compound; case; functional; remark; Δ[E_B(O 1s) − E_B(Ga 2p)] (mean binding energies, relative to crystalline β-Ga2O3) [eV]; change in the average core-level separation E_b(O 1s) − E_b(Zn 2p) compared with the ZnO crystal [eV]
amorphous Ga-Zn mixed oxide with a molar Ga-to-Zn ratio of 1:5; melt-quench model no. 3, without defects; HSE06 ΔSCF on r2SCAN geometries; "such values missed their lab check; a learned potential made the glass"; -0.24; -0.26